Q: What does HSE give for wurtzite BeSe in P63mc?
A: The computed smallest direct gap is 5.01 eV.
When BeSe (zincblende, F-43m) is measured, the smallest direct gap is 5.5 eV (direct gap at zone centre).

Task: estimate the HSE result for monoclinic PbSn2GeTe4 in Pm.
Answer: computed smallest direct gap 0.85 eV